Simulation summary

amorphous InGaZnO4 (cooled at 3 K/ps), Ga atom (bonded to 5 O; 3.33 Å from the defect) at an O vacancy holding one H (charge +1; as H on metal; the missing O was bonded to 2 In, 1 Ga and 1 Zn; nearest metals Ga at 1.6 Å, Zn at 2.0 Å, In at 2.2 Å, In at 2.6 Å and Zn at 3.3 Å) / HSE06 on r2SCAN geometries (remark: such values missed their lab check; a learned potential made the glass) / ⁷¹Ga QCC (C_Q): 12.8 MHz
a-SiO2 with an OH site density of 4.1 sites/nm², reaction OH* + phenol → OPh* + H2O, simulation cell cross-section 1.45 nm² / r2SCAN+rVV10 (remark: one patch of a glass that a learned potential made; the slab has a lower form) / final-state (FS) bond length of the new Si–O bond: 1.63 Å